crystal & space group & case & theory & surface energy per unit area [J m-2] \\
\hline
RbICl(100) & P-1 & 18.3 Å thick film & SevenNet-0 (machine-learned potential) & 0.13 \\